Computed values

Formula	Case	Theory	Remark	Electronic energy of the first transition state (Hf-O bond formation) relative to the separated reactants [kJ mol⁻¹]	Electronic energy ΔE of the second TS (transfer of H) measured from the separated reactants [kJ mol⁻¹]	Electronic energy change from separated reactants to the second intermediate, in which the metal has gained a ligand other than water and the bond is still intact [kJ mol⁻¹]	Electronic energy of the third transition state (2 hydrogen transfers) with respect to the isolated reactants [kJ mol⁻¹]
aqueous cleavage of the Hf-O bond in Hf(OH)3-OTi(OH)3 (cluster model of doped or mixed HfO2) by H2O2 with its O-O bond intact	microsolvated by 3 extra waters, 1 mol/L etchant, metal binds the entering ligand first	ωB97M-V/SMD//B3LYP-D4	this method missed its lab check; includes the metal's uptake of water; the metal may hold too few waters; forms with a further bridge, which can be much lower, were left out	-101.4	-112.6	-150.5	-91.5